DFT results

titanium monosilicide (TiSi) [Cmcm], (010) surface plane, 4.7 Å film; HSE; workfunction 3.56 eV
SrZn3 [C2/m], (100) surface, 10.6 Å film; GGA-PBEsol; workfunction 3.02 eV
HfMn₂P₂, (100) surface slab, about 8 Å thick (on the ordered crystal's own axes), with Cr for the outermost Mn; GGA-PBEsol; workfunction 4.34 eV
(001) EuIn₂Ir₄Ge₄ surface [I-42m], 8.7 Å film; r²SCAN; workfunction 4.95 eV
(11-20) KCrSeTe surface [R3m], 5.9 Å film; HSE; workfunction 3.88 eV
(110) TaMo₂ surface [P4/mmm], 4.5 Å film; HISS; workfunction 4.60 eV
palladium diselenide (PdSe₂), (11-20) surface slab, about 8 Å thick; GGA-PBEsol; workfunction 4.81 eV
(001) Pd₃Au₈ surface [C2/m], 9.9 Å film; HISS; workfunction 5.11 eV
(110) TiRuRhIn surface [F-43m], 6.6 Å film; r2SCAN+SOC; workfunction 4.35 eV
(11-20) Ba₂RhNi₂ surface [R-3m], 4.2 Å film; GGA-PBEsol; workfunction 2.69 eV
AuIn₈Bi₂, (100) surface slab, about 8 Å thick (on the ordered crystal's own axes), with Ag for the outermost In; v2-sregTM; workfunction 4.07 eV
(001) La₅Pt₂ surface [C2/c], 3.6 Å film; GGA-PBEsol; workfunction 2.78 eV
(100) WRh₃ surface [Pmmn], 10.8 Å film; r2SCAN+SOC; workfunction 5.09 eV
Rh3Cu [R-3m], (11-20) surface, 13.3 Å film; GGA-PBEsol; workfunction 4.72 eV
(110) TiMnRuSn surface [F-43m], 6.5 Å film; LDA; workfunction 4.71 eV
(110) CrB-type YGe surface, 11.8 Å film; GGA-PBEsol; workfunction 2.44 eV
(10-10) Mg₂Co₃Ga surface [P6₃/mmc], 4.2 Å film; HSE (remark: doubtful); workfunction 3.24 eV
Ti3TaW4 [Cmm2], (100) surface, 7.9 Å film; r2SCAN+SOC; workfunction 3.83 eV
LaIr2GaGe [P4/nmm], (100) surface, 12.6 Å film; r²SCAN; workfunction 3.77 eV
Sc₅HfZn₆, (010) surface slab, about 14 Å thick ({110} on the underlying cubic axes), with Lu for the outermost Sc; HSE; workfunction 3.65 eV
(101) CaPd₂Au₄ surface [I4/mmm], 4.2 Å film; HSE (remark: doubtful); workfunction 4.96 eV
Zr2AuB2 [Cmmm], (110) surface, 12.2 Å film; r2SCAN+SOC; workfunction 3.39 eV
(10-10) Hf₆Sn₂Ge surface [P-62m], 6.5 Å film; HSE; workfunction 4.13 eV
Nb5Bi [Cmmm], (100) surface, 6.9 Å film; rMS-RPBEl; workfunction 4.28 eV